Computed values

We ran DD-r2SCAN on the complex formed by Cl on the C site and H at an interstitial site (Cl_C–H_i) in 4H-carborundum [P6_3mc] (on the quasi-cubic site of C, net spin 1 μB at charge +1 and 0 μB at charge 0, in a metastable form at charge 0) (remark: depends on the cell's size) and found that its mass-weighted atomic displacement between the relaxed +1 and 0 charge states is 1.06 amu^½ Å and its peak atomic displacement for the +1/0 charge-state pair is 0.14 angstrom.